Computed values

Task: estimate the r2SCAN shifted to the HSE06 gap result for Ba₃CeRu₂O₉ (barium cerium ruthenium oxide) (P6₃/mmc, #194).
Answer: calculated energy difference ΔE (absorption onset minus band gap) 0.02 eV, optical absorption edge at 10 μm⁻¹ (direct transitions only) 1.87 eV, α_direct at λ = 589 nm 22 per μm and ideal solar conversion efficiency of a 0.5 micron thick PV cell without phonon-assisted absorption 30.1 %